When ordered CdSe0.5Te0.5 (#156) is calculated with r²SCAN, the lattice parameter a is 4.491 Å and the unit-cell edge length c is 21.98 Å.
When a neutral vacancy on the Cd sublattice (site 3 of 6) in Cd6SSe4Te (#156) (36-atom cell) is calculated with revPBE+D3(BJ), the calculated widest DOS gap near the Fermi level EF is 0.486 eV and the calculated occupied-unoccupied gap is 0.000 eV.
We ran GGA-PBE on substitutional Si on the P site (site 2 of 4) in Al6P4AsSb (#8) (1 in 12) (remark: doubtful: it includes the strain energy of another functional's geometry) and found that its energy of substitution is 2.11 eV.
When a neutral vacancy on the Cu sublattice (5-fold site) in Cu2SrSb2 (#129) (30-atom cell) is calculated with GGA-PBE, the mean density of states in a window of roughly ±0.4 eV centred on EF is 0.309 states/eV per atom.